## NaNi3O6Br (P3, #143)
r2SCAN+rVV10 results
magnetization M: 0.00 μB/atom

## Fe3V2WO12 (Cc, #9)
r2SCAN+U results
magnetization M: 0.00 μB/atom